When [Ir(OH)5(H2O)]2- (solvent: water) (singlet octahedral complex) is calculated with B3LYP-D4/C-PCM with no outer waters, the shortest Ir–O(hydroxo) bond distance is 2.032 Å, the maximum Ir–O bond length to a hydroxide ligand is 2.084 Å and the bond length R(Ir–OH₂) is 2.152 Å.